Formula, Space group, System, Theory, Remark, Result
geikielite (MgTiO3), R-3, "Cu substituting for Ti, 1 in 14", SevenNet-l3i5 (machine-learned potential), -, substitutional energy 9.26 eV
tetragonal Pt4V, I4/m, -, DFT (r2SCAN), -, cell length a 6.186 Å; unit-cell parameter c 3.859 Å; theoretical density 18.70 g cm⁻³; average distance from each atom to its closest neighbor 2.715 Å; minimum distance between any two atoms 2.712 Å
rhombohedral MnSe8Ti4, R-3m, -, v2-sregTM, -, DOS within ~0.4 eV of E_F 0.521 states/eV per atom; spin polarization near the Fermi level -0.90 %; largest on-site spin moment 4.088 μ_B
tetragonal ordered Hf0.2Zr0.6Ti0.2N, I4mm, "sulfur incorporated on the nitrogen sublattice (S_{N}) (next to 4 Hf and 2 Zr), 1 of 25 replaced", DFT (LDA), doubtful: it includes the strain energy of another functional's geometry, substitutional energy 3.11 eV
CsCl-type RuTi, -, -, r2SCAN+SOC, -, DOS within ~0.4 eV of E_F 0.250 states/eV per atom
rhombohedral AgAlCu5Pt, R3m, -, EAM (force field), without LO-TO splitting, highest-frequency Γ mode without LO–TO splitting 273 cm^-1
monoclinic scandium(III) selenide, C2/c, "lead incorporated on the scandium sublattice (Pb_{Sc}) (site 1 of 2), 1 of 12 replaced", DFT (PBEsol), -, substitutional energy 4.41 eV
ZrCoGe, Cmc21, -, DFT (PBEsol), -, DOS within ~0.4 eV of E_F 0.884 states/eV per atom
tetragonal AgBa5, P4/mmm, "(110) facet, 5.9 Å thick film", r2SCAN+SOC, -, DOS within ~0.2 eV of E_F 1.294 states/eV per atom
Mg4Pb4S7Se, C2/m, "neutral S vacancy (site 4 of 4), 32-atom cell, from the pure elements", DFT (LDA), doubtful: it includes the strain energy of another functional's geometry, defect formation energy 2.78 eV
orthorhombic Nb12Sb3Ta, Pmmm, -, LAK, doubtful: it includes the strain energy of another functional's geometry, formation energy from the elements -0.24 eV/atom
epsilon-dititanium nitride, P42/mnm, "tantalum incorporated on the titanium sublattice (Ta_{Ti}), 1 of 16 replaced", DFT (PBEsol), -, substitutional energy 0.65 eV
Pd3Ni, I4/mmm, -, PET-OMat-S (machine-learned potential), without LO-TO splitting, highest-frequency Γ mode without LO–TO splitting 221 cm^-1
Ca2MgZn4Al3, P-4m2, "neutral Zn-on-Al antisite (5-fold site), 30-atom cell", rev-vdW-DF2, -, DOS within ~0.4 eV of E_F 0.442 states/eV per atom
tetragonal CdF6K2Na, I4/m, "mercury incorporated on the cadmium sublattice (Hg_{Cd}), 1 of 4 replaced", DFT (PBEsol), -, substitutional energy 1.56 eV
Mg2LaZn2Sn2, R-3m, "(11-20) surface, 4.7 Å film", hybrid DFT (HSE06), -, DOS within ~0.2 eV of E_F 0.430 states/eV per atom
trigonal Ca3Fe2O9Ru, P-3m1, -, SevenNet-0 (machine-learned potential), -, volume 11.9 A^3/atom
tetragonal Ag3Te2, P-421m, "(001) facet, 20.5 Å thick film", MS-B86bl, -, DOS within ~0.2 eV of E_F 0.694 states/eV per atom
trigonal Al2Ga3Y, P-3m1, "(11-20) facet, 11.3 Å thick film", DFT (r2SCAN), -, DOS within ~0.2 eV of E_F 0.485 states/eV per atom
tetragonal Cl4Cs2O2Os, I4/mmm, -, DFT (r2SCAN), -, volume 29.1 A^3/atom
monoclinic Na2O3Pd, C2/m, "neutral vacant palladium site (Vac_{Pd}), calculated in a cell of 36 atoms", DFT (r2SCAN), -, M_tot per cell 4 μ_B; largest on-site spin moment 0.560 μ_B
monoclinic Nb2PdS6, C2/m, "two-dimensional structure, number of layers: 1", r2SCAN+D3(BJ), -, cleavage energy 0.44 J/m2
tetragonal AuCs2CuI6, I4/mmm, -, DFT (PBEsol), -, average electron effective mass 0.34 m_e
rhombohedral C2F6MgO6S2, R-3, "two-dimensional structure, 2 ML", r2SCAN+D3(BJ), -, ionization energy 8.35 eV
monoclinic Ga4Ir2Sr3, C2/m, -, PET-OMat-S (machine-learned potential), -, lowest optical-branch frequency at the BZ center (negative for an imaginary mode) 46.76 cm^-1
cubic magnesium silicide, Fm-3m, "molybdenum incorporated on the magnesium sublattice (Mo_{Mg}), 1 of 16 replaced", DFT (PBEsol), doubtful, M_tot per cell 1.925 μ_B; largest on-site spin moment 0.885 μ_B
Ag5AlLa6, -, "(010) surface slab, ≈8-Å-thick layer, film plane {110} in the underlying cubic frame, outermost Ag exchanged for Mg", HSE12s, -, calculated bandgap energy 0.00 eV
monoclinic ordered Sc0.25In0.5Al0.25N, Pm, -, PET-MAD-S 1.6 (machine-learned potential), -, G_Hill 63.10 GPa; Young's modulus (Voigt–Reuss–Hill average) 166.3 GPa; ν (Hill average) 0.318; longitudinal sound velocity v_l (polycrystalline) 6.646 km/s; aggregate shear-wave velocity V_S 3.435 km/s; elastic Debye temperature θ_D 476.4 K
orthorhombic Ir10La6Pd2Sb9Sc3, C222, near pair, hybrid DFT (HSE06), doubtful: it includes the strain energy of another functional's geometry, E(pair) − E(isolated defects) -0.094 eV
Ga4Al3N3P4, Cm, "C substituting for N (next to 4 Al), 1 in 9", PBE0-1/3, doubtful: the cell isn't fully relaxed, M_tot per cell 0.000 μ_B; largest on-site spin moment 0.096 μ_B
InAl3PAs3, R3m, -, hybrid DFT (HSE06), -, formation energy from the elements -0.56 eV/atom
tetragonal V2W, I4/mmm, "chromium incorporated on the vanadium sublattice (Cr_{V}), 1 of 18 replaced", DFT (r2SCAN), -, cell length a 3.046 Å; unit-cell parameter c 9.062 Å; average distance from the impurity site to the 8 nearest atoms 2.603 Å; per-atom volume change ΔV/V_0 -0.570 %